Computed values

Calculations on an isolated sheet of monoclinic PtSSe (P21/m) (1 layer) with rev-vdW-DF2 yield a conduction band minimum below the vacuum level of 4.66 eV.

With PBE, we obtain for a (11-20)-oriented surface of rhombohedral CsGeCl3 (R3m) (11.6 Å film) an ionization potential of 5.81 eV.

Calculations on an isolated sheet of BiI3 with SCAN yield a conduction band minimum below the vacuum level of 3.91 eV.

With PBEsol, we obtain for a (001)-oriented surface of monoclinic CoAl (C2/m) (11.6 Å film) a work function of 4.45 eV.

Calculations on Ge at the P position (site 2 of 3) in rhombohedral ordered AlP0.75As0.25 (R3m) (1 in 12) with r2SCAN yield a unit-cell parameter a of 3.908 Å, a c-axis lattice parameter of 38.60 Å, a doped-site bond distance d_avg, averaged over the 4 nearest neighbours of 2.458 Å and a relative change in mean atomic volume of 1.028 %.

With PBEsol, we obtain for the (010) surface of Na2CuF4 (P21/c) (4.6 Å film) a surface formation energy of 0.34 J/m2.

Calculations on the (10-10) surface of alpha-NaS (P-62m) (11.1 Å film) with PBE yield a ⟨dNN⟩ of 2.470 Å, a film thickness measured between the outermost atomic centers of 8.848 Å and a shortest interatomic distance d_min of 2.133 Å.

With PBEsol, we obtain for rhombohedral BiScSTe2 (R3m) (remark: doubtful: the gap is so narrow that the bands may be inverted) a CBM effective mass of 0.71 m_0.

Calculations on tetragonal NaFeAs (P4/nmm) with PBE (remark: doubtful) yield a mean density of states in a window of roughly ±0.2 eV centred on EF of 0.505 states/eV per atom.

With HSE06, we obtain for P substituting for O (next to 1 Zr) in Pb2ZrTiO6 (P4mm) (16.7% P) a calculated largest energy gap near the Fermi level of 0.680 eV, a calculated gap between the highest occupied and lowest unoccupied levels of 0.000 eV and a maximum spin magnetic moment on a single atom of 0.322 Bohr magnetons.

Calculations on neutral antisite Al on the Ga sublattice (site 1 of 5) in monoclinic Ga5AlN6 (Cm) (24-atom cell, from the pure elements) with LDA (remark: doubtful: it includes the strain energy of another functional's geometry) yield a defect formation enthalpy ΔHf of -1.87 eV.

Calculations on the (100) surface of TiCd (P4/nmm) (4.3 Å film) with PBEsol yield a ⟨dNN⟩ of 2.708 Å, a film thickness measured between the outermost atomic centers of 3.020 Å and a shortest interatomic distance d_min of 2.501 Å.